a single Ag adatom on bare TiN(100); RPBE (remark: the same calculation in r2SCAN+rVV10 missed its lab check on barriers; the program warned about an electronic state); surface migration energy by the hopping mechanism, easiest direction 0.040 eV
a single C adatom on bare α-Al2O3(0001); r²SCAN+rVV10 (remark: this method missed its lab check on barriers); surface migration energy by the hopping mechanism, easiest direction 1.469 eV
Zn/Ni(111) (single adatom); RPBE (remark: the same calculation in r2SCAN+rVV10 missed its lab check on barriers); surface migration energy by the hopping mechanism, easiest direction 0.055 eV
single Mo adatom on Ru(0001) with Mg in a quarter of its top layer; r²SCAN+rVV10 (remark: not checked against measurements; the slab's magnetism may be an artefact; the added element's arrangement is assumed); surface migration energy by the hopping mechanism, easiest direction 2.418 eV; activation barrier for atomic exchange between the adatom and the surface layer 2.632 eV
single Cu adatom atop a coherently strained Co monolayer on Cu(100); RPBE (remark: not checked against measurements; the added element's arrangement is assumed); surface migration energy by the hopping mechanism, easiest direction 0.497 eV; activation barrier for atomic exchange between the adatom and the surface layer 0.336 eV
a single Cu adatom on W(110) with Pd in a quarter of its top layer; r²SCAN+rVV10 (remark: not checked against measurements; the added element's arrangement is assumed); surface migration energy by the hopping mechanism, easiest direction 0.456 eV; activation barrier for atomic exchange between the adatom and the surface layer 0.611 eV
a single Mo adatom on one layer of pseudomorphic Nb on Ta(110); RPBE (remark: not checked against measurements; the added element's arrangement is assumed); surface migration energy by the hopping mechanism, easiest direction 0.406 eV
Ag adatom on Ag(1 ML)/Pt(111), pseudomorphic; r²SCAN+rVV10 (remark: not checked against measurements; the slab's magnetism may be an artefact; the added element's arrangement is assumed); surface migration energy by the hopping mechanism, easiest direction 0.055 eV
single In adatom on H-terminated Si(111) (one H per surface Si atom); HSE06//r²SCAN+rVV10 (remark: the same calculation in r2SCAN+rVV10 missed its lab check on barriers; a lower site between the capping atoms may have been missed; the program warned about an electronic state); surface migration energy by the hopping mechanism, easiest direction 0.121 eV
isolated S adatom on graphene; r²SCAN+rVV10 (remark: this method missed its lab check on barriers); surface migration energy by the hopping mechanism, easiest direction 0.314 eV
single Cu adatom on monolayer MoS2 under 3% of biaxial tension; PBEsol (remark: the same calculation in r2SCAN+rVV10 missed its lab check on barriers); surface migration energy by the hopping mechanism, easiest direction 0.380 eV
Ru/Ir(100) (single adatom); RPBE (remark: the same calculation in r2SCAN+rVV10 missed its lab check on barriers); surface migration energy by the hopping mechanism, easiest direction 1.039 eV; activation barrier for atomic exchange between the adatom and the surface layer 0.740 eV
Ta/Mo(110) (single adatom); RPBE (remark: the same calculation in r2SCAN+rVV10 missed its lab check on barriers); surface migration energy by the hopping mechanism, easiest direction 0.512 eV
isolated Cu adatom on Rh(111) covered with 0.25 ML of S; RPBE (remark: not checked against measurements; the added element's arrangement is assumed); surface migration energy by the hopping mechanism, easiest direction 0.215 eV
Ti/Co(0001) (single adatom); RPBE (remark: the same calculation in r2SCAN+rVV10 missed its lab check on barriers); surface migration energy by the hopping mechanism, easiest direction 0.182 eV
Ag_1 on clean GaN(10-10); r²SCAN+rVV10 (remark: this method missed its lab check on barriers); surface migration energy by the hopping mechanism, easiest direction 0.346 eV; ΔE_hop, second easiest direction 0.663 eV
a single Cu adatom on bare CoSi2(111), ending in a Si-Co-Si trilayer; rev-vdW-DF2 (remark: the same calculation in r2SCAN+rVV10 missed its lab check on barriers); surface migration energy by the hopping mechanism, easiest direction 0.914 eV
individual Cu adatom on the bare Ta-terminated (0001) face of θ-phase TaN; r²SCAN+rVV10 (remark: this method missed its lab check on barriers; the slab's magnetism may be an artefact); surface migration energy by the hopping mechanism, easiest direction 0.181 eV